Crystal & Space group & Theory & Result \\
\hline
monoclinic Cr5 Se4 Te4 & C2/m, monoclinic & DFT-r2SCAN & nearest neighbours (Cr–Se) 2.56 Å; nearest neighbours (Cr–Te) 2.65 Å \\
orthorhombic C$_{4}$H$_{5}$N$_{3}$O$_{5}$ & Cmc2$_{1}$, orthorhombic & r²SCAN+rVV10 & distance to the next valence band 0.03 eV \\